First-principles data

bare Mo(110) surface, surface Mo atom (bonded to 10 Mo, and to F of the adsorbate; level with the adsorbate-free surface's top heavy atom; one of 9 alike) beside reacted MoF6 (split into F4Mo (on Mo) and 2 × F (on Mo)), surface concentration Γ = 0.89 nm⁻²; PBEsol ΔSCF on r²SCAN+rVV10 geometries (remark: its lab check passed, but had no case like this; other products may be lower); Mo 3d5/2 core-electron binding energy (CEBE) from E$_{F}$ on a scale anchored to one measured line 227.78 eV; E$_{B}$(Mo 3d5/2) − E$_{B}$(substrate Mo 3d5/2) -0.11 eV
amorphous SiO$_{2}$ surface with OH at an areal density of 4.1 nm⁻², Mo atom (in a molecule with no bond to the surface; bonded to 4 N) of intact adsorbed Mo(NMe2)4, surface concentration Γ = 0.69 nm⁻²; PBEsol ΔSCF on r²SCAN+rVV10 geometries (remark: its lab check passed, but had no case like this; one small patch, and a learned potential made the glass; the surface is metastable, as it has a lower form; its calibration, in a metal, may not carry over; at best metastable, as a reacted form is lower; less sure for a transition metal in a compound); BE(Mo 3d5/2) relative to E$_{vac}$ of the surface prior to adsorption (single-line experimental calibration) 233.91 eV
Ru(0001), with a quarter layer of O in hcp hollows (2×2), Mo atom (bonded to 2 O and 2 Cl, and to O of the surface) of intact adsorbed MoO2Cl2, coverage 0.99 per nm²; r²SCAN ΔSCF on r²SCAN+rVV10 geometries (remark: its lab check passed, but had no case like this; its calibration, in a metal, may not carry over; at best metastable, as a reacted form is lower; about the mean of a spin-split line; less sure for a transition metal in a compound); Mo 3d5/2 core-electron binding energy (CEBE) from E$_{F}$ on a scale anchored to one measured line 229.53 eV
amorphous Al2O3 between Mo(110) electrodes with 6.2 more O per nm², Mo atom (bonded to 1 O at 2.21 Å, 8 Mo at 2.53 to 3.30 Å and 1 Al at 2.78 Å; 2.0 Å from the defect's centre; in the electrode's outer plane) at an O vacancy (1.2 Å outside the electrode's outer plane) in a stack; r²SCAN ΔSCF (remark: atoms' shifts narrowly missed their lab check; one small model of the interface; the stack has a lower, rebuilt form); BE(Mo 3d5/2) from the Fermi level after calibration against a single measured line 227.92 eV; Mo 3d BE shift vs. the mean BE inside the defect-free electrode -0.15 eV
clean Si-Co-Si trilayer-terminated CoSi$_{2}$(111), Mo atom (bonded to 6 C, and to Si of the surface) of intact adsorbed Mo(CO)6, surface concentration Γ = 0.91 nm⁻²; RPBE ΔSCF on r²SCAN+rVV10 geometries (remark: its lab check passed, but had no case like this; its calibration, in a metal, may not carry over; at best metastable, as a reacted form is lower; less sure for a transition metal in a compound); Mo 3d5/2 core-electron binding energy (CEBE) from E$_{F}$ on a scale anchored to one measured line 228.64 eV
bare W(110) surface, Mo atom (in F4Mo; bonded to 4 F, and to W of the surface) of reacted MoF6 (split into F4Mo (on W) and 2 × F (on W)), surface concentration Γ = 0.88 nm⁻²; RPBE ΔSCF on r²SCAN+rVV10 geometries (remark: its lab check passed, but had no case like this; its calibration, in a metal, may not carry over; other products may be lower; less sure for a transition metal in a compound); Mo 3d5/2 core-electron binding energy (CEBE) from E$_{F}$ on a scale anchored to one measured line 228.77 eV